Calculated properties

Within DFT (LDA), Ni<sub>2</sub>BrCl<sub>3</sub> (P1) (P1 atomic arrangement with 36% mixed pairs) (remark: doubtful: it includes the strain energy of another functional's geometry) is found to have an energy relative to the P1 order with 50% unlike pairs of 0.494 meV/atom.